DFT results

| Crystal | Symmetry | Method | Remark | Heat of formation [eV atom⁻¹] |
|---|---|---|---|---|
| Pb2SnSTe2 | P3m1 | DFT (PBEsol) | - | -0.39 |
| ZrRuCoGa | F-43m | DFT-LDA | doubtful: it includes the strain energy of another functional's geometry | -0.54 |
| AuCu4Mg4 | I4/mmm | DFT (r2SCAN) | - | -0.11 |
| ordered In0.5Ga0.5Sb | Pmn2_1 | DFT (PBEsol) | - | -0.09 |